DFT results

RPBE predicts that HCl adsorbate on the clean (10$\bar{1}$0) surface of ruthenium (coverage 1.09 per nm², reacted: split into Cl (on Ru) and H (on Ru), 1 Cl-H bond opened) has a closest bonding distance of adsorbate Cl to surface Ru of 2.43 Å.